Computed values

PbSnSe₂(112̄0) surface [R3̄m] (8.5 Å film) was studied in HSE06@PBE, where its conduction band minimum below the vacuum level equals 3.55 eV.

Within PBE, scandium orthoaluminate(112̄0) surface [R3c] (10.2 Å film) is found to have a conduction band minimum below the vacuum level of 2.78 eV.

In₂Ga₃PAs₄(1 0 0) surface [I4̄m2] (6.1 Å film) was studied in PBE+D3(BJ), where its conduction band minimum below the vacuum level equals 4.70 eV.

Within RPBE, wurtzite aluminium arsenide(101̄0) surface [P6₃mc] (10.3 Å film) (remark: doubtful: the k-points may have missed a band edge, or a crossing of bands) is found to have a conduction band minimum below the vacuum level of 3.65 eV. Experimentally, AlAs (F-43m) has an electron affinity of 3.5 eV (300 K).

A (0001) film of CaMg2Sb2 (about 8 Å thick) was studied in PBEsol, where its conduction band minimum below the vacuum level equals 2.59 eV.

cubic barium dichloride(1 1 0) surface (15.5 Å film) was studied in PBE, where its conduction band minimum below the vacuum level equals 1.39 eV.

Cd₃S₂Se(112̄0) surface [P3m1] (6.4 Å film) was studied in PBEsol, where its conduction band minimum below the vacuum level equals 4.21 eV.

Within PBE, Al₂PAs(112̄0) surface [R3m] (6.0 Å film) is found to have a conduction band minimum below the vacuum level of 5.08 eV.